{"formula": "amorphous In-Ga-Zn oxide (In:Ga:Zn = 5:1:6)", "case": "Ga atom (bonded to 4 O at 1.85 to 1.89 Å), defect-free, quenched sample 3", "xc": "r2SCAN", "remark": "such values missed their lab check; a learned potential made the glass", "⁷¹Ga quadrupolar coupling constant C_Q [MHz]": 22.5, "EFG asymmetry parameter η": 0.85}
{"formula": "amorphous InGaZnO4", "case": "Ga atom (bonded to 4 O; 3.93 Å from the defect) at an O vacancy holding one H (charge +1; as H on metal; the missing O was bonded to 1 In, 1 Ga and 2 Zn; nearest metals Ga at 1.9 Å, In at 2.3 Å, Zn at 2.6 Å, Zn at 3.1 Å and In at 3.6 Å)", "xc": "LAK on r2SCAN geometries", "remark": "such values missed their lab check; a learned potential made the glass; includes a lasting rearrangement of the glass", "⁷¹Ga quadrupolar coupling constant C_Q [MHz]": 14.7}
{"formula": "amorphous indium gallium zinc oxide with an atomic ratio of In:Ga:Zn = 1:2:1", "case": "Ga atom (bonded to 4 O; 3.18 Å from the defect) at an O vacancy holding two H (charge +2; as one H on metal and a hydroxyl; the missing O was bonded to 2 In, 1 Ga and 1 Zn; nearest metals Zn at 2.0 Å, Ga at 2.1 Å, In at 2.5 Å, In at 2.9 Å and Ga at 3.2 Å)", "xc": "HSE06 on r2SCAN geometries", "remark": "such values missed their lab check; a learned potential made the glass", "⁷¹Ga quadrupolar coupling constant C_Q [MHz]": 15.1}
{"formula": "amorphous indium gallium zinc oxide with an atomic ratio of In:Ga:Zn = 1:1:2", "case": "Ga atom (bonded to 4 O; 3.88 Å from the defect) at interstitial H (charge +1; as a hydroxyl; nearest metals In at 2.5 Å, Zn at 2.5 Å, Zn at 2.5 Å, Ga at 2.9 Å and In at 3.2 Å)", "xc": "LAK on r2SCAN geometries", "remark": "such values missed their lab check; a learned potential made the glass", "⁷¹Ga quadrupolar coupling constant C_Q [MHz]": -14.9}